DFT results

| compound | symmetry | case | theory | remark | result |
|---|---|---|---|---|---|
| SrCaO4 | P2/c | - | GGA-PBEsol | - | lowest zone-centre optic mode frequency (negative when imaginary) 93.87 cm-1 |
| ZrSn2S4Se2 | P3m1 | - | r2SCAN+D3(BJ) | without LO-TO splitting | highest Γ-point phonon frequency 349 cm-1 |
| Mg2ZnO3 | Cmcm | - | GGA-PBEsol | without LO-TO splitting | highest Γ-point phonon frequency 541 cm-1 |
| Ba2BN2H | R-3m | - | PET-MAD-S 1.6 (machine-learned potential) | - | atomic volume 22 Å^3/atom |
| LaY2O4I | P4/mmm | - | r2SCAN meta-GGA | - | computed minimum vertical band gap 2.514 eV |
| K2CaPbBr6 | R3 | - | HSE06 hybrid DFT | - | computed minimum vertical band gap 4.814 eV |
| ZrGeO4 | I-4m2 | - | HSE06+BSE | - | binding energy Eb of the lowest-energy direct exciton 0.685 eV; photon energy of the first optically allowed exciton resonance 4.470 eV; index of refraction at 589 nm (excitons included) 2.055 |
| Nb8Ag | I4/mmm | +1% (001) biaxial strain | GFN1-xTB (tight binding) | - | atomic volume 18 Å^3/atom |